DD-PBE0 on HSE06 geometries gives a phosphorus–magnesium defect pair (P_C–Mg_Si) in 4H-silicon carbide (4H, charge +2, S=3/2, C_k and Si_k sites, nearly C_3v-symmetric) (remark: such values missed their lab check; not corrected for spin contamination) a ZFS parameter D (spin-spin only) of 510 MHz and a magnitude of the spin-spin contribution to the fine-structure parameter E of 0.00 MHz.
hybrid DFT (HSE06) gives a tin–niobium defect pair (Sn_Hf–Nb_Hf) in baddeleyite-type hafnium oxide (most stable configuration of each charge state) (remark: not checked against measurements) a lowest eigenvalue of the elastic dipole tensor in charge state +1, with the Fermi level at the VBM (positive for lattice expansion) of -8.8 eV, an intermediate principal double-force moment of the defect (elastic dipole, positive = expansive), charge +1, Fermi level at the top of the valence band of -5.3 eV and a largest principal value of the elastic dipole tensor in charge state +1 with the Fermi level at the VBM (positive for lattice expansion) of 1.4 eV.
r²SCAN+rVV10 gives wurtzite GaN co-doped with Be (16.7% of cation sites) and Hf (16.7% of cation sites) (unstressed single-domain crystal, disorder represented by a single Ga32Be8Hf8N48 quasirandom cell) (remark: this method missed its lab check) a piezo coefficient d33 of 10.1 pm/V, a piezo coefficient d31 of -4.0 pm/V, a piezo coefficient d15 of -2.2 pm/V and a d33,f of a substrate-clamped film along the c axis of 6.66 pm/V.
r²SCAN+rVV10//rev-vdW-DF2 gives the reaction 82/5 CuAl(s) + Cu(dmap)2(g) → 29/15 Cu9Al4(s) + 2/3 Al2O3(s) + 4/3 Al4C3(s) + 2 AlN(s) + 6 CH4(g) (dmap: 1-dimethylamino-2-propoxide) (remark: this method missed its lab check, putting depositions too far uphill) a ΔE_elec of reaction of -18.02 eV, a free energy change of the reaction at 200 °C, 1 bar of each gas of -21.56 eV, a free energy change of the reaction at 300 °C, 1 bar of each gas of -22.15 eV and a free energy change of the reaction at 400 °C, 1 bar of each gas of -22.75 eV.
r²SCAN+rVV10 predicts that a wurtzite ZnO(0001) film sandwiched between two W(110) electrodes under short-circuit boundary conditions (8 cation planes thick, bcc W strained to fit the film, single domain, planes counted from the interface that the polarization points away from) (remark: not checked against measurements; an interface reacted) has a mean Bader charge per cation in cation plane 1 of 0.85 e, a mean Bader charge per cation in cation plane 2 of 1.25 e, a mean Bader charge per cation in cation plane 3 of 1.26 e, a mean Bader charge per cation in cation plane 4 of 1.26 e, a mean Bader charge per cation in cation plane 5 of 1.26 e and a mean Bader charge per cation in cation plane 6 of 1.26 e.
collision-limit rate theory on ωB97M-V//ωB97X-D3(BJ) predicts that the homogeneous gas reaction in which ZrHCl3 and AlH3 swap ligands to yield ZrH2Cl2 and AlH2Cl (remark: not checked against measurements; no saddle was found, and the real rate may be far lower; the pair may be trapped as a complex) has a base-10 logarithm of an upper limit to the limiting high-pressure rate constant k_∞ in cm³ molecule⁻¹ s⁻¹ at 100 °C of -14.8, a base-10 logarithm of an upper limit to the limiting high-pressure rate constant k_∞ in cm³ molecule⁻¹ s⁻¹ at 200 °C of -13.4, a base-10 logarithm of an upper limit to the limiting high-pressure rate constant k_∞ in cm³ molecule⁻¹ s⁻¹ at 300 °C of -12.4 and a base-10 logarithm of an upper limit to the limiting high-pressure rate constant k_∞ in cm³ molecule⁻¹ s⁻¹ at 400 °C of -11.8.
LC-ωPBE-D3(BJ)/SMD//B3LYP-D4 gives the aqueous cleavage of the Si-O bond of SiF3-OZr(OH)3 (a cluster model of a silicate of Zr) by acid hydrolysis with H3O⁺ (3 further explicit waters, etchant at 1 mol/L, associative path) (remark: this method missed its lab check; the change with temperature is unreliable; the metal has fewer neighbors than in many solids, so may react far more easily than its film; the metal may hold too few waters; forms with a further bridge, which can be much lower, were left out) a decadic logarithm of the Eyring–Polanyi rate per bond in s⁻¹ at 80 °C with etchant at 1 mol dm⁻³ of 4.8 and a decadic logarithm of the Eyring–Polanyi rate per bond in s⁻¹ at 160 °C with etchant at 1 mol dm⁻³ of 5.8.
DD-PBE0 on HSE06 geometries predicts that a sodium dopant on a magnesium site in magnesium oxide (MgO) (Fm-3m) (charge 0, spin 1/2, about Cs symmetry, nucleus: O with 5 Mg at 2.13 to 2.17 Å and 1 Na at 2.23 Å, with the most spin) (remark: HSE06, which gave the structure, may spread the hole too far; its structure isn't quite that of the measured centre) has a Fermi contact hyperfine coupling a_iso of ¹⁷O of -39.4 MHz, an axial component of the ¹⁷O hyperfine tensor, (A∥ − A_iso)/2 of -109 MHz, a ¹⁷O quadrupole coupling constant of -14.0 MHz and a ∫(ρ↑ − ρ↓) dV over the atom's Voronoi cell of 0.719 electrons.
HSE06 (partly with r²SCAN force constants) + T-matrix and Boltzmann transport gives a tantalum dopant on an aluminum site in sapphire (alumina) (charge q = 0, 2S = 2, n_def = 1×10²⁰ cm⁻³, direction-averaged) (remark: the same calculation in r2SCAN missed its lab check; leaves out scattering by the defect's spin or reorientation; may not be converged in the phonon mesh; the force constants are rough) a suppression of the phonon thermal conductivity at 300 K of 36 % and an excess thermal resistivity at 300 K of 15 m K/kW.
r²SCAN+rVV10//rev-vdW-DF2 gives the reaction MoO2I2* → MoOI2* + O* on Mo(110) precovered with 10.7 CO per nm² (1.12 nm² cell) (remark: the same calculation in rev-vdW-DF2 missed its lab check on clean surfaces' barriers; the saddle has no imaginary mode on a rigid slab) an apparent activation barrier, referenced to the gas-phase reactant of -1.65 eV and a transition-state destabilisation relative to the clean surface, both energies referenced to the gas (positive = less stable) of 4.90 eV.
PBEsol ΔSCF on HSE06 geometries predicts that an O atom (bonded to 3 Si at 1.74 to 1.97 Å; 2.3 Å from the defect's centre; 1.4 Å into the amorphous SiO2 from the interface at the N face (000-1) of GaN) at an O vacancy (charge 0; 2.7 Å into the amorphous SiO2 from the interface at the N face (000-1) of GaN) in a stack of slab of GaN with SiO2-covered polar faces (remark: atoms' shifts narrowly missed their lab check; one small model of the interface) has an O 1s binding energy shift relative to the average inside the defect-free amorphous SiO2 of 0.90 eV, a ΔE_init(O 1s) relative to the mean binding energy inside defect-free a-SiO2 of 1.96 eV and an O 1s final-state shift, referenced to the mean peak position in the interior of the pristine amorphous SiO2 of -1.06 eV.
DFT (LDA) gives a perovskite SrZrO3 supercell of 8 formula units with 2 Sr replaced by Bi and another 1 Sr removed (lowest-energy configuration found, zero stress, space group Pm, pseudocubic axes with a ≤ b ≤ c) (remark: the same calculation in PBEsol on the r2SCAN+rVV10 structure missed its lab check) an electronic contribution to the permittivity along a of 5.16, an ion-clamped dielectric constant along b of 4.87 and an optical permittivity ε_∞ along c of 5.01.
ωB97X-D3(BJ) predicts that the transition state of the gas-phase addition W((CH3)3CN)2(N(CH3)2)2 + H2O → W((CH3)3CNH)((CH3)3CN)(N(CH3)2)2(OH) (reaction path with 2S+1 = 1) has a magnitude of the imaginary vibrational frequency of 1328 1/cm and a Hirshfeld charge of the first reactant fragment of 0.09 e.
LAK on r²SCAN geometries gives 4H-SiC (space group P6₃mc) in which Zn replaces 2.78% of the C atoms (1.3×10²¹ cm⁻³) (r2SCAN cell dimensions of the dopant-free crystal, periodic neutral dopants, h site 4-fold coordinated by Si, local point group 3m, spin-orbit effects excluded) (remark: not checked against measurements; another form is close in energy, and other methods may prefer it) a relative valence-band velocity after folding correction, at a hole filling of one per dopant of 0.92, a spectral weight retained by the unfolded valence band at the level one hole per dopant would reach of 76 %, a zinc share of the valence band at the level one hole per dopant would reach of 0.4 % and a valence-band projection onto the replaced host atom prior to doping, at the Fermi level of one hole per dopant of 2.1 %.
r²SCAN+rVV10 gives Hf0.5Zr0.5O2 in the polar orthorhombic Pca2_1 structure with Se substituted on 6.25% of the anion sites (all stresses relaxed to zero, one SQS model Hf16Zr16O60Se4, homogeneous (not domain-wall) switching with polar and spacer layers swapped) (remark: this method missed its lab check; real films switch at far lower fields) an intrinsic coercive field from the maximum slope of the switching path, forward of 18.3 MV/cm and an intrinsic E_c from the steepest slope of the path (backward) of 16.7 MV/cm.
r²SCAN+rVV10 predicts that the band of the wag of CH2 bonded to two C (mixed with the wag of CH2 bonded to C and N; bend of OH bonded to Si; the higher in wavenumber of 2 such; one mode per cell) at the reacting site after the step O-H* + SiMe3(NC4H8) → O-SiMe2(NC4H8)* + CH4 on α-cristobalite SiO2(101) slab bearing 4.9 single silanols (≡Si-OH) per square nanometer of surface (1.6 nm² surface cell) (remark: the product may have lower forms) has a relative weight of the specified vibration in the band of 51 %.
DFT (r2SCAN) predicts that interstitial-type O defect near the boundary of non-crystalline HfO2 on non-crystalline In2O3 (d = 1.4 Å from interface 1 into a-In2O3, first shell: 2 In / 1 O (charge +2), 4 In (charge -2)) (remark: one site in one model; a metastable level in HSE06; the glass itself may hold the carrier; not converged with the cell's size; the same calculation in HSE06 missed its lab check) has a (-1/-2) charge transition level above the a-In2O3 VBM of 0.52 eV.
r²SCAN + harmonic transition-state theory gives iodine hopping between interstitial positions in rhodium silicide (RhSi) (Pnma) (in its stable configuration I displaces Si and occupies its site, along [010], where diffusion is fastest, I2 pressure of 1 bar, dilute limit assumed, compound formation neglected) (remark: not checked against measurements; the lowest interstitial has a host atom off its site, which may take a high barrier to reach; the small cell strains the interstitial, raising its energy; the small cell strains the saddle, raising its energy; one saddle of the network is mostly a move of host atoms, with an assumed prefactor; a lower path may have been missed) a log10 P (permeability in atoms/m/s, T = 100 °C) of -103.2, a log10 P (permeability in atoms/m/s, T = 400 °C) of -49.7 and a log10 P (permeability in atoms/m/s, T = 800 °C) of -24.8.
DD-PBE0 on HSE06 geometries gives a nickel dopant on a titanium site in rutile titanium dioxide (charge +1, spin 1/2, about C1 symmetry, nucleus: O with 1 Ni at 1.85 Å and 2 Ti at 2.19 to 2.24 Å, with the most spin) (remark: this charge is never the stable one; the ground state is unsure) a Fermi contact hyperfine coupling a_iso of ¹⁷O of -41.8 MHz, an axial component of the ¹⁷O hyperfine tensor, (A∥ − A_iso)/2 of -121 MHz, a ¹⁷O quadrupole coupling constant of -10.3 MHz and a ∫(ρ↑ − ρ↓) dV over the atom's Voronoi cell of 0.827 electrons.
HISS + transition-state theory with a kT/h prefactor predicts that an O vacancy near the interface of orthorhombic Hf0.5Zr0.5O2(100) on amorphous Al2O3 (0.1 Å into the orthorhombic Hf0.5Zr0.5O2 from interface 2, total charge +1, reaction: H in the O vacancy → the vacancy + H on a nearby anion) (remark: one path at one site in one model; the products have a lower arrangement; not checked against measurements) has a base-10 logarithm of the reverse rate constant (s⁻¹) including zero-point energy at 125 °C of 6.1 and a base-10 logarithm of the reverse rate constant (s⁻¹) including zero-point energy at 400 °C of 9.1.
ωB97M-V/SMD//B3LYP-D4 predicts that ScCl2(H2O)–NHSc(OH)2(H2O) + H2O (aqueous Sc–N cleavage, ScN cluster model) (hydrolytic cleavage in neat water with 3 additional explicit waters) (remark: this method missed its lab check; the metal has fewer neighbors than in many solids, so may react far more easily than its film; the metal may hold too few waters; ωB97M-V's barriers on metals are below measured ones; forms with a further bridge, which can be much lower, were left out) has a gas-phase ΔE_el part of the activation Gibbs energy at 25 °C of 111.1 kJ/mol, a continuum solvation component of the Gibbs free energy barrier at 25 °C of -39.8 kJ/mol, a zero-point energy contribution to the Gibbs free energy of activation at 25 °C of -7.8 kJ/mol, a thermal enthalpy contribution to the Gibbs free energy of activation at 25 °C of -4.2 kJ/mol and a −TΔS‡ at 25 °C of 9.3 kJ/mol.
rev-vdW-DF2 predicts that an ordered monolayer of the alcohol C10H5F17O (R-OH → RO* + ½ H2, R = 1H,1H,2H,2H-perfluorodecyl) on clean Cu(100) single-crystal surface (grafting density 2.63 molecules/nm², 1 per simulation cell) (remark: this kind of calculation missed its lab check) has a z_max(molecules) − z_max(uncoated surface), excluding H atoms of 10.6 Å.
r²SCAN+rVV10 gives the reaction NH2* + H2S → SH* + NH3 (surface group's replacement) on amorphous Si2N2O with 1.7 NH2, 3.4 OH and 3.4 NH per nm² (cell area 1.18 nm²) (remark: its edge-sharing tetrahedra may be unusually reactive; one patch of a glass that a learned potential made) a ZPE correction to the reaction energy from separated reactants to separated products of 0.07 eV.
HSE06 on r²SCAN geometries gives an O atom (bonded to 2 In and 1 Zn; 3.65 Å from the defect) at an O vacancy holding one H (charge -1; as H on metal; the missing O was bonded to 3 In and 1 Zn; nearest metals Zn at 1.7 Å, In at 1.9 Å, In at 2.0 Å, In at 2.4 Å and Ga at 3.7 Å) in amorphous In-Ga-Zn oxide (In:Ga:Zn = 2:1:1) (remark: such values missed their lab check; a learned potential made the glass; it may ionize in a larger cell; metals trap two of the electrons, and in HSE06 such forms are almost never as stable as charge +1) a ¹⁷O NMR quadrupolar coupling parameter C_Q of 4.95 MHz.